DFT results

formula	space group	functional	mean distance from Sr to its 12 nearest neighbours [Å]
BaSrSnTiO6	Pmmm	DFT (PBEsol)	2.828